Simulation summary

According to PBEsol on HSE06 bands + spin-orbit coupling, CsZnP (P-6m2) has an electron mobility at 300 K (mean over directions) of 279.0 cm²/(V s), an electron mobility at 300 K (in the basal plane) of 318.7 cm²/(V s), an electron mobility at 300 K (along c) of 199.4 cm²/(V s), a hole mobility at 300 K (mean over directions) of 41.68 cm²/(V s), a hole mobility at 300 K (in the basal plane) of 61.34 cm²/(V s) and a hole mobility at 300 K (along c) of 2.368 cm²/(V s).
At the PBEsol on HSE06 bands + spin-orbit coupling level, rutile GeO2 (P42/mnm) shows an electron mobility at 300 K (mean over directions) of 427.6 cm²/(V s), an electron mobility at 300 K (in the basal plane) of 375.4 cm²/(V s), an electron mobility at 300 K (along c) of 532.1 cm²/(V s), an electron mobility at 300 K (along the stress) of 532.1 cm²/(V s) and an electron mobility at 300 K (across the stress, on average) of 375.4 cm²/(V s).